formula, case, functional, remark, "solute binding energy at the most stable site relative to a substitutional site in bulk NiAl, negative if bound [eV]"
substitutional Co at the Al site of the Σ5 (210)[001] symmetric tilt grain boundary in CsCl-type NiAl, solute coverage of one atom per 0.73 nm², PBEsol, not checked against measurements, -0.35